First-principles data

CH3C(CH2)N adsorbed on Mo(321) by rev-vdW-DF2 (remark: this method missed its lab check) => reaction energy to form it from the gases CH4, NH3 and H2 0.79 eV
Ru(CH3C(O)CHC(CH2)O)(acac)2 adsorbed on Ru(10-11), acac: acetylacetonate by r2SCAN+rVV10//rev-vdW-DF2 (remark: the same calculation in rev-vdW-DF2 missed its lab check; close to its periodic image, so may depend on the cell's size) => energy of formation from Ru(s), CH4(g), H2O(g) and H2(g) 12.51 eV
one N atom replacing one O atom in amorphous In-Ga-Zn oxide (In:Ga:Zn atomic ratio 3:1:2), on a threefold O site with In neighbors at 2.03, 2.05 and 2.08 Å in the pristine host, Fermi energy at the conduction band edge, with respect to ½N2 and ½O2 by HISS (remark: a learned potential made the glass; not checked against measurements, and a related check on crystals missed; one site in one model) => defect formation energy, q = +1 7.01 eV, defect formation energy, q = -1 4.41 eV
Cl_i defect in amorphous In-Zn oxide, cation ratio In:Zn = 1:3, where at charge -1 it settles as chloride, Cl forming 2.23 Å and 2.63 Å bonds to Zn, Fermi level at the bottom of the conduction band, ½Cl2 as the reference state by DD-PBE0 (remark: a learned potential made the glass; not checked against measurements; one site in one model) => defect formation energy, q = -1 -0.51 eV
interstitial H near the interface of Si3N4 on Si(001), 4.3 Å into the amorphous Si3N4 from interface 2, bonded to 1 N at charge +1, bonded to 1 Si at charge -1, Fermi level at the VBM of Si, against H2 molecules by HISS (remark: one site in one model; not checked against measurements) => formation energy (q = +1) -0.73 eV, formation energy (q = 0) 2.41 eV, formation energy (q = -1) 1.79 eV
CH2C(C)N adsorbed on Al-terminated Al3Ta(110) by optB88-vdW//rev-vdW-DF2 (remark: the same calculation in rev-vdW-DF2 missed its lab check) => reaction energy to form it from the gases CH4, NH3 and H2 3.59 eV
near-interface oxygen vacancy in a-ZrO2/a-Al2O3, distance to interface 2 = 0.6 Å, in a-ZrO2, neighbors 1 × Al, 3 × Zr, E_F − E_VBM(a-ZrO2) = 0, μ from the O2 molecule by HSE06 (remark: one site in one model; not checked against measurements) => formation energy (q = +1) 2.58 eV, formation energy (q = 0) 6.07 eV
Pt(CH3)(CO) adsorbed on Pt(111) by RPBE//rev-vdW-DF2 (remark: the same calculation in rev-vdW-DF2 missed its lab check) => energy of formation from Pt(s), CH4(g), H2O(g) and H2(g) 2.56 eV
Cp adsorbed on Rh(111) precovered with 9.9 O per nm², 1.01 nm² cell by RPBE//rev-vdW-DF2 (remark: the same calculation in rev-vdW-DF2 missed its lab check on clean surfaces; the search may have missed a lower arrangement of the layer) => E_f (vs. CH4(g), H2(g)) 7.29 eV, adsorption energy relative to that on the clean surface (positive = destabilized) 1.75 eV
self-trapped holes (a peroxide at charge +2) in amorphous In-Ga-Zn oxide (In:Ga:Zn = 2:1:2), on atoms within a few Å of an O site at the top of the valence band, originally bonded to Zn at 1.85 Å, Zn at 1.90 Å, In at 2.11 Å, Fermi level at the conduction band minimum, against the perfect film by r²SCAN (remark: a learned potential made the glass; not checked against measurements, and a related check on crystals missed; one site in one model) => defect formation energy, q = +2 2.11 eV
W(CH3)4_ads on tungsten (110) by RPBE//rev-vdW-DF2 (remark: the same calculation in rev-vdW-DF2 missed its lab check) => formation energy referenced to solid W and gas-phase CH4 and H2 3.82 eV
CH2CH adsorbed on the Si-terminated CoSi2(111) surface by rev-vdW-DF2 (remark: this method missed its lab check) => E_f (vs. CH4(g), H2(g)) 1.73 eV
near-interface H_i at the GaN(0001)/Al2O3 interface, 3.5 Å into the GaN from interface 2, the N face, (000-1), of GaN against Al2O3, bonded to 1 N at charge +1, bonded to 3 Ga at charge -1, Fermi level at the VBM of GaN, against H2 molecules by HSE06 (remark: one site in one model; the H stays a proton, with its electrons on the stack's own atoms; not checked against measurements) => formation energy (q = 0) 2.84 eV
CHC adsorbed on Co(0001) by optB88-vdW//rev-vdW-DF2 (remark: the same calculation in rev-vdW-DF2 missed its lab check) => E_f (vs. CH4(g), H2(g)) 2.45 eV
Cl on O's site in amorphous In-Ga-Zn oxide (In:Ga:Zn = 2:3:1), at an O site originally bonded to Ga at 1.87 Å, Ga at 2.04 Å, In at 2.26 Å, In at 2.41 Å, Fermi level at the conduction band minimum, against ½Cl2 and ½O2 by HISS (remark: a learned potential made the glass; not checked against measurements; one site in one model; may include the glass's own relaxation) => defect formation energy, q = +1 2.47 eV, defect formation energy, q = -1 3.55 eV
CH3CH2CH adsorbed on the Si-terminated TaSi2(10-12) surface by RPBE//rev-vdW-DF2 (remark: the same calculation in rev-vdW-DF2 missed its lab check) => E_f (vs. CH4(g), H2(g)) 2.76 eV
self-trapped holes (a peroxide at charge +2) in amorphous In2O3, on atoms within a few Å of an O site at the top of the valence band, originally bonded to In at 2.06 Å, In at 2.15 Å, In at 2.17 Å, Fermi level at the conduction band minimum, against the perfect film by DD-PBE0 (remark: a learned potential made the glass; not checked against measurements, and a related check on crystals missed; one site in one model) => defect formation energy, q = +2 2.37 eV
O_i defect in amorphous Ga-Zn oxide, cation ratio Ga:Zn = 5:1, at a site where it rests at charge 0 as a peroxide ion, with O bonded to Ga at 1.94 Å, Ga at 2.27 Å, and O bonded to Ga at 1.92 Å, Zn at 2.25 Å, Ga at 2.32 Å, Fermi level at the conduction band minimum, against ½O2 by HISS (remark: a learned potential made the glass; not checked against measurements, and a related check on crystals missed; a single hole may be bound too weakly; one site in one model) => defect formation energy, q = -1 -1.01 eV
an O vacancy in amorphous In-Ga-Zn oxide (In:Ga:Zn = 5:1:6), mean over sites, Fermi level at the conduction band minimum, against ½O2 by HISS (remark: a learned potential made the glass; not checked against measurements; some of its traps are shallow in r2SCAN, and may ionise in a larger cell) => defect formation energy, q = 0 3.63 eV
interstitial H at the interfaces of SiO2 on both polar surfaces of GaN, 3.6 Å into the amorphous SiO2 from interface 2, the N face, (000-1), of GaN against SiO2, bonded to 1 O at charge +1, bonded to 1 Ga at charge -1, Fermi level at the VBM of GaN, against H2 molecules by HSE06 (remark: one site in one model; includes a wider rearrangement of the stack; not checked against measurements) => formation energy (q = -1) 3.42 eV
F-for-O substitution in amorphous In-Ga oxide with 1 In to every 5 Ga, mean over sites, E_F = E_CBM, vs. ½F2 and ½O2 by HISS (remark: a learned potential made the glass; not checked against measurements) => defect formation energy, q = +1 0.27 eV
intact N2 molecule in the interstitial space of amorphous In–Ga–Zn oxide (In/Ga/Zn = 1/4/1), void-adjacent site, q = 0 geometry: N2 molecule, no metal bond on one N, d(N–In) = 2.48 Å for the other, E_F = E_CBM, referenced to gas-phase N2 by HISS (remark: a learned potential made the glass; not checked against measurements; without dispersion; one site in one model) => defect formation energy, q = 0 1.58 eV
SiI adsorbed on the Si-terminated Mo5Si3(110) surface by optB88-vdW//rev-vdW-DF2 (remark: the same calculation in rev-vdW-DF2 missed its lab check) => reaction energy to form it from the gases SiH4, HI and H2 -1.53 eV
one N atom replacing one O atom in amorphous In-Ga-Zn oxide (In:Ga:Zn atomic ratio 3:2:1), in place of an O atom that was bonded to Ga at 1.85 and 1.88 Å and In at 2.20 Å, Fermi level at the bottom of the conduction band, with 1/2 N2 and 1/2 O2 as references by r²SCAN (remark: a learned potential made the glass; not checked against measurements, and a related check on crystals missed; one site in one model) => defect formation energy, q = +1 5.23 eV, defect formation energy, q = -1 4.32 eV